With r2SCAN+U, we obtain for VMg2O3 (P-3m1) a magnetisation μ₀M with spins free to rotate of 0.00 T and an energy of the FM state above the lowest magnetic order (collinear or noncollinear) of 282 meV per magnetic atom.